Computed values

1. Ge(111), with one H on each top Ge atom, etch step (*Ge)GeF3 + H2O(g) → *GeH + GeF3(OH)(g) (H2O breaking the last Ge-Ge back bond), 1.25 nm² cell: RPBE//r2SCAN+rVV10 (remark: r2SCAN+rVV10 missed its lab check on barriers) activation barrier relative to the adsorbed reactants 2.11 eV, transition-state energy relative to the separated reactants 2.22 eV, Ea,rev (from adsorbed products) 1.55 eV, effective activation energy Ea,eff (largest rise from any state to any subsequent state, desorption included) 2.22 eV
2. hydroxylated α-cristobalite SiO2(101) with 4.9 single silanols per nm², reaction O-Cu(hfac)* + H2 → O-CuH* + Hhfac (co-reactant's ligand exchange; following O-H* + Cu(hfac)2 → O-Cu(hfac)* + Hhfac; the grafted Cu is bonded to one O of the surface), 1.63 nm² surface cell: ωB97M-V//r2SCAN+rVV10 (remark: r2SCAN+rVV10 missed its lab check on barriers) activation barrier relative to the adsorbed state 1.31 eV, transition-state energy relative to the separated reactants 1.06 eV, Ea,rev (from adsorbed products) 0.10 eV, Ea,overall incl. desorption (largest energy increase from any state to a later one) 1.67 eV
3. Si(100)-(2×1), with one NH2 and one H on each dimer, and every NH2 on the same side of the row, etch step (*Si)2(*SiH)Si(NH2) + HF(g) + HF(g) → (*Si)(*SiH)SiF(NH2) + *SiH + HF(g) (HF breaking the Si-Si back bond, with a second HF as the proton's relay), 1.18 nm² cell: r2SCAN+rVV10 (remark: this method missed its lab check on barriers; a higher saddle may lie on the way; a lower path may exist; the relay never takes the proton) activation barrier relative to the adsorbed reactants 2.10 eV, transition-state energy relative to the separated reactants 0.40 eV, activation barrier in the backward direction from an intermediate 1.60 eV